Simulation summary

- substitutional F at the O site in a-InGaZnO with In:Ga:Zn = 4:2:3, mean over sites: HSE06 (relaxed in HSE06) (remark: a learned potential made the glass; not checked against measurements) O vacancy filling energy relative to ½F2 (q = 0 empty, q = +1 filled, E_F at the CBM, negative if exothermic) -4.44 eV